* SiClN(C(CH3)(NCH3))(CH3) adsorbed on Sc/Si-terminated ScSi(010) (axes c < a < b): rev-vdW-DF2 (remark: the program warned about an electronic state; some starts fell apart, so it may be short-lived) r(C–C) within the adsorbate 1.53 Å, nitrogen–silicon bond length in the adsorbate 1.77 Å, silicon–chlorine bond length in the adsorbate 2.51 Å
* β-Si<sub>3</sub>N<sub>4</sub>(0001) functionalized with NH<sub>2</sub> at 6.0/nm² and NH at 6.0/nm², band of the bend of NH bonded to two Si (one mode per cell) at the reacting site after the step N-H* + Hf(OMe)4 → N-Hf(OMe)3* + MeOH, 1.5 nm² cell: rev-vdW-DF2 (remark: not checked against measurements; the product may have lower forms) per-cell infrared absorption intensity for light polarized normal to the surface 12 km/mol
* Ge(100)-(2×1), with one Cl on each dimer atom, etch step (*Ge)2(*GeCl)GeCl + H2O(g) → (*Ge)2(*GeCl)Ge(OH) + HCl(g) (H2O replacing Cl), 1.28 nm² cell: rev-vdW-DF2//r2SCAN+rVV10 (remark: r2SCAN+rVV10 missed its lab check on barriers) energy barrier from the adsorbed reactants to the transition state 0.79 eV, relative TS energy (separated reactants = 0) 0.26 eV, E<sub>a</sub>,rev (from adsorbed products) -0.03 eV, overall E<sub>a</sub> (max. rise from any state to a later one, incl. desorption) 1.10 eV
* SiI<sub>2</sub>N(CH<sub>3</sub>)<sub>2</sub> on Si-terminated tetragonal WSi<sub>2</sub>(112): r2SCAN+rVV10//rev-vdW-DF2 (remark: the same calculation in rev-vdW-DF2 missed its lab check) E<sub>f</sub> vs. CH<sub>4</sub>(g), NH<sub>3</sub>(g), SiH<sub>4</sub>(g), HI(g) and H<sub>2</sub>(g) -1.96 eV
* amorphous In-Ga-Zn oxide (In:Ga:Zn = 3:1:1), O atom (bonded to 1 In, 1 Ga and 1 Zn; 2.43 Å from the defect) at interstitial H (charge -1; as a hydroxyl; nearest metals Zn at 2.3 Å, Zn at 2.5 Å, In at 2.5 Å, In at 2.8 Å and Ga at 3.0 Å): DFT-r2SCAN (remark: such values missed their lab check; a learned potential made the glass; metals trap two of the electrons, and in HSE06 such forms are almost never as stable as charge +1; includes a lasting rearrangement of the glass) C_Q(¹⁷O) -3.71 MHz, electric-field-gradient (EFG) asymmetry η 0.67
* TS1 structure on the aqueous-phase pathway for Si–O scission of Si(OH)<sub>2</sub>F-OSiH<sub>3</sub> (a molecular model of SiO<sub>2</sub>) by the OH⁻ anion, 3 further explicit waters, etchant at 1 mol/L, associative path; at this point: Si-O forms and 2 H transfers: B3LYP-D4/C-PCM internuclear distance of the scissile Si–O bond to the leaving group 1.653 Å, magnitude of the imaginary frequency ν‡ 173 1/cm, Si···O distance for the bond being formed 2.121 Å, angle of the bond being formed to the leaving-group bond 84 deg
* CoCp(CO)2 adsorbed on Al/Co-terminated CoAl(110): detailed balance with unit sticking on rev-vdW-DF2 (remark: this method missed its lab check on binding energies; the program warned about an electronic state) log10 of the desorption rate constant in s⁻¹ at 200 °C -11.8, log10 of the desorption rate constant in s⁻¹ at 300 °C -6.5, log10 of the desorption rate constant in s⁻¹ at 400 °C -2.9
* CF<sub>3</sub>COOH on H-covered Ru(0001) (θ_H = 1 ML, fcc hollows), coverage 0.99 per nm², intact: r2SCAN+rVV10 (remark: not checked against measurements; at best metastable, as a reacted form is lower in r2SCAN+rVV10) adsorption energy, defined as E(adsorbate/surface) − E(surface) − E(free adsorbate) -0.41 eV
* bare Al(111), O atom (in CO; bonded to C) of the adsorbed product of the step Ru(dmbd)(CO)3 → Ru(dmbd)(CO)2* + CO* (dmbd = 2,3-dimethylbutadiene), coverage 0.91 per nm²: RPBE ΔSCF on r2SCAN+rVV10 geometries (remark: its lab check passed, but had no case like this; the product may have lower forms) binding energy E<sub>b</sub> of the oxygen 1s level with respect to the Fermi energy after calibration to one experimental line 532.51 eV
* gaseous VBr2, name: vanadium dibromide: B2GP-PLYP-D3(BJ)//ωB97X-D3(BJ) (remark: not checked against measurements) vertical IP 9.21 eV, adiabatic ionization energy 8.83 eV, VEA 1.61 eV, adiabatic electron affinity 1.75 eV, negative-ion vertical detachment energy 1.94 eV
* ZrCp(NMe2)3 adsorbed on bare Ir(111), coverage 0.98 per nm², reacted: split into ZrC9H17N2 (on Ir) and C2H6N (on Ir), 1 Zr-N bond opened: vdW-DF2 (remark: the same calculation in r2SCAN+rVV10 missed its lab check; other products may be lower) reaction energy for chemisorption from the gas, with reaction at the surface (negative = exothermic) -1.52 eV
* bare (010) surface of α-MoO<sub>3</sub>, ligand transfer O* + SOCl2 → O-SOCl* + Cl*, which hands Cl to a top Mo atom (originally bonded to 6 O), 1.29 nm² cell: rev-vdW-DF2//r2SCAN+rVV10 (remark: not checked against measurements; the ligand ends on another atom; the slab may be too thin) minimum ΔE<sub>rxn</sub> over the sites sampled (separated reactants → product) 0.63 eV